Calculated properties

## Y2FePt9 [P4/mmm]
r2SCAN + spin-orbit coupling results
local orbital moment on Fe for spin quantisation along the c axis: 0.070 μ_B
orbital moment of Fe for a-axis magnetisation: 0.053 μ_B

## Li<sub>2</sub>NbO<sub>3</sub> [P-1]
r2SCAN results
Pugh ratio (K/G): 1.47
longitudinal acoustic velocity: 7.34 km s⁻¹
shear sound velocity: 4.38 km s⁻¹
average sound velocity: 4.85 km s⁻¹
T<sub>D</sub>: 685 K
κ<sub>L</sub>,min: 2.0 W/m-K

## iron disilicide [Fm-3m]
r2SCAN + spin-orbit coupling results
μ<sub>orb</sub> of Fe (spins ∥ [1 1 −1]): 0.033 μ_B
μ<sub>orb</sub> of Fe (spins ∥ [1 −1 0]): 0.033 μ_B

## α-aluminium phosphate, aluminum-site titanium, in the growth limit that most favours this defect
r2SCAN with HSE06 band edges results
formation energy E<sub>f</sub> of the defect with charge 0 for a Fermi level at the top of the valence band: 1.10 eV

## rubidium molybdenyl iodate [Pna2<sub>1</sub>], rubidium-site praseodymium, Δμ from equilibrium with the host's decomposition products
r2SCAN with HSE06 band edges results
remark: further charges may be stable
formation energy E<sub>f</sub> of the defect with charge 0 for a Fermi level at the top of the valence band: 5.01 eV

## double perovskite barium magnesium tungstate [Fm-3m], barium-on-magnesium antisite defect
r2SCAN with HSE06 band edges results
E(0/+) - E<sub>VBM</sub>: 1.19 eV
E<sub>CBM</sub> - E(0/+): 3.13 eV

## Ba2AuIn3Sn4 [P-4m2]
r2SCAN results
size of the Au NMR quadrupolar coupling C<sub>Q</sub>: 69.9 MHz
highest zero-field quadrupole resonance frequency of the Au nuclei: 34.9 MHz

## AgScSe<sub>2</sub> [P-3m1], selenium-site arsenic
HSE06 results
E(-/0) - E<sub>VBM</sub>: 0.09 eV
E<sub>CBM</sub> - E(-/0): 1.42 eV

## iridium tetrafluoride [P2<sub>1</sub>2<sub>1</sub>2<sub>1</sub>]
r2SCAN results
zz component of the Ir electric-field-gradient tensor in its principal axis system: -24.4 ×10²¹ V/m²
η<sub>Q</sub>(Ir): 0.17
size of the Ir NMR quadrupolar coupling C<sub>Q</sub>: 482 MHz
highest zero-field quadrupole resonance frequency of the Ir nuclei: 242 MHz

## HgGaSbTe [R3m]
r2SCAN+rVV10 results
1D u<sub>rms</sub>(Hg) at 0 K: 0.047 angstrom
1D u<sub>rms</sub>(Ga) at 0 K: 0.047 angstrom
1D u<sub>rms</sub>(Sb) at 0 K: 0.041 angstrom
1D u<sub>rms</sub>(Te) at 0 K: 0.043 angstrom

## S<sub>4</sub>Y<sub>2</sub>Zn [Pnma], hole-type charge carriers
HSE06 + spin-orbit coupling results
(PF/τ)_max (900 K): 26 ×10¹⁰ W/(m K² s)

## ordered Cd<sub>0.25</sub>Zn<sub>0.75</sub>O [P3m1]
r2SCAN + spin-orbit coupling results
remark: The undoped crystal's own electrons and holes change the coefficient by 10 μV/K or more up to 10¹⁸ per cm³ at 600 K and up to 10¹⁹ at 900 K, and the second set's often at heavier doping and lower temperature too. Those values, of which some even have their sign reversed, hang on the gap, and on giving electrons and holes the same relaxation time. r2SCAN usually makes a gap too narrow. HSE06 gives these bands a gap of 1.70 eV
intrinsic carrier concentration at 300 K: 2.1e+14 cm^-3

## a-SiO<sub>2</sub> with a Nb<sub>3</sub>Co metal gate
r2SCAN results
remark: a learned potential made the glass
rigid work of separation: 1.929 J/m²

## CuIn<sub>3</sub>K<sub>2</sub>Se<sub>6</sub> [C2/c], r2SCAN+rVV10 optimized structure
G0W0 and the Wannier-Mott model, for the lowest exciton, which may be dark or indirect results
remark: with the binding by the Wannier–Mott model
theoretical optical gap: 2.02 eV

## monoclinic Co<sub>2</sub>NiSe<sub>4</sub>
r2SCAN + spin-orbit coupling results
anisotropy constant K: 0.0090 MJ/m³
E<sub>MCA</sub>: 0.0065 meV per magnetic atom

## Mo<sub>3</sub>S<sub>2</sub>Se<sub>2</sub>Te<sub>2</sub> [P3m1], hole-type charge carriers
HSE06 + spin-orbit coupling results
(PF/τ)_max (300 K): 0.86 ×10¹⁰ W/(m K² s)
(PF/τ)_max (600 K): 1.4 ×10¹⁰ W/(m K² s)
(PF/τ)_max (900 K): 1.7 ×10¹⁰ W/(m K² s)